Computed values

PBEsol run on KP2 (Fd-3m) (remark: doubtful) finished: density of states within about 0.2 eV of the Fermi energy = 0.824 states/eV per atom
PBEsol run on Co2PdNi2 (R-3m), (0001)-plane biaxial strain: +2%, cell clamped out of plane finished: density of states within about 0.2 eV of the Fermi energy = 1.314 states/eV per atom, spin polarisation near the Fermi level = -74.53 %, max. atomic spin moment m_s = 1.803 Bohr magnetons, strain energy E_s = 13.98 meV atom⁻¹, mean in-plane stress (negative in compression) = 9.464 GPa
PBEsol run on famatinite Cu3SbS4 (I-42m), +1.5% biaxial strain in the (001) plane (remark: doubtful) finished: density of states within about 0.2 eV of the Fermi energy = 0.261 states/eV per atom
r2SCAN run on Zr3MoN2 (Imm2) finished: density of states within about 0.2 eV of the Fermi energy = 0.502 states/eV per atom
PBEsol run on TaN (tantalum nitride) (P63/mmc), fixed MoN cell finished: density of states within about 0.2 eV of the Fermi energy = 0.203 states/eV per atom, arithmetic mean of the Voigt and Reuss shear moduli = 277.6 GPa, aggregate Young's modulus Y (VRH) = 701.9 GPa, elastic constant C11 = 766.4 GPa, elastic constant C12 = 377.9 GPa, elastic constant C13 = 285.5 GPa; vs lab value: unstrained TaN (ε, P-62m): Young's modulus = 575.65 GPa (293 K)
PBEsol run on TiV (Pmmn) finished: density of states within about 0.2 eV of the Fermi energy = 1.370 states/eV per atom
PBEsol run on HfCoNi2Si4 (Pm), -2% [100] uniaxial strain finished: density of states within about 0.2 eV of the Fermi energy = 0.503 states/eV per atom, strain energy E_s = 1.687 meV atom⁻¹, uniaxial stress σ (positive in tension) = -1.795 GPa
r2SCAN run on MnCuF4 (Cmmm) finished: density of states within about 0.2 eV of the Fermi energy = 0.328 states/eV per atom, spin polarisation near the Fermi level = 100 %, max. atomic spin moment m_s = 3.841 Bohr magnetons
PBEsol run on Zn3As2 (Pn-3m), on the lattice of Zn3P2 finished: density of states within about 0.2 eV of the Fermi energy = 0.139 states/eV per atom
r2SCAN run on La2ScTiO6 (Fm-3m), on the lattice of La2ScAlO6 finished: density of states within about 0.2 eV of the Fermi energy = 0.401 states/eV per atom
LDA run on Al3NPSb (P3m1), +3% uniaxial strain along [11-20], other dimensions held finished: density of states within about 0.2 eV of the Fermi energy = 0.229 states/eV per atom, strain energy E_s = 5.381 meV atom⁻¹, uniaxial stress σ (positive in tension) = 3.017 GPa
PBEsol run on TiN (titanium nitride) finished: density of states within about 0.2 eV of the Fermi energy = 0.419 states/eV per atom, average v_F = 7.117 10⁵ m/s
PBEsol run on MoAg (Cmmm), (100) biaxial strain, ε = +2% finished: density of states within about 0.2 eV of the Fermi energy = 0.709 states/eV per atom, average v_F = 5.471 10⁵ m/s
LAK run on SrCaFe2O6 (P4/mmm) (remark: doubtful) finished: density of states within about 0.2 eV of the Fermi energy = 0.107 states/eV per atom, spin polarisation near the Fermi level = 77.34 %
PBEsol run on Ag2CuSn (Pmn21), (100)-plane biaxial strain: +1.6%, cell clamped out of plane finished: density of states within about 0.2 eV of the Fermi energy = 0.282 states/eV per atom, strain energy E_s = 5.484 meV atom⁻¹, mean in-plane stress (negative in compression) = 3.282 GPa
r2SCAN run on Al4AsN3 (Cm) finished: density of states within about 0.2 eV of the Fermi energy = 0.027 states/eV per atom
PBE run on RhPt (R-3m) finished: density of states within about 0.2 eV of the Fermi energy = 1.763 states/eV per atom, average v_F = 4.082 10⁵ m/s
AM05 run on BaGeCO (P3m1), fixed PbGeCO cell finished: density of states within about 0.2 eV of the Fermi energy = 1.015 states/eV per atom, average v_F = 2.187 10⁵ m/s
r2SCAN run on Hf3Cr3C4 (P3m1) finished: density of states within about 0.2 eV of the Fermi energy = 0.196 states/eV per atom, spin polarisation near the Fermi level = 11.07 %, max. atomic spin moment m_s = 2.666 Bohr magnetons
PBE run on WHfTe4, two-dimensional crystal finished: density of states within about 0.2 eV of the Fermi energy = 0.744 states/eV per atom
PBEsol run on CrNbCSi (R3m), (0001) biaxial strain, ε = +1% finished: density of states within about 0.2 eV of the Fermi energy = 0.919 states/eV per atom, average v_F = 2.566 10⁵ m/s, spin polarisation near the Fermi level = -9.48 %, max. atomic spin moment m_s = 0.379 Bohr magnetons, strain energy E_s = 2.099 meV atom⁻¹, mean in-plane stress (negative in compression) = 2.828 GPa
r2SCAN run on Sn2STe (P4/mmm), on the lattice of Ge2STe finished: density of states within about 0.2 eV of the Fermi energy = 0.152 states/eV per atom, average v_F = 5.379 10⁵ m/s
PBEsol run on CuSnO2 (Imma), (100) biaxial strain, ε = +1% finished: density of states within about 0.2 eV of the Fermi energy = 0.458 states/eV per atom, spin polarisation near the Fermi level = 10.34 %, max. atomic spin moment m_s = 0.189 Bohr magnetons, strain energy E_s = 0.773 meV atom⁻¹, mean in-plane stress (negative in compression) = 1.007 GPa
PBE run on Mo3Nb2VS12, two-dimensional crystal finished: density of states within about 0.2 eV of the Fermi energy = 0.484 states/eV per atom